Crystal	Space group	Case	Functional	Result
monoclinic C2H6Br2SSe	P2_1/c	pressurized to 0.5 GPa	HSE06+D3(BJ)	calculated smallest direct gap 3.405 eV
monoclinic AlGaY2N4	C2/m	-	PBEsol	reciprocal of the direction-averaged inverse hole effective mass 0.521 m0
MgCd3SeTe3	P3m1	-1.2% biaxial strain in the (0001) plane	LDA (VWN)	calculated smallest direct gap 0.341 eV
orthorhombic Fe2MgO3	Immm	-	HSE06	magnetic moment per atom 1.33 Bohr magnetons per atom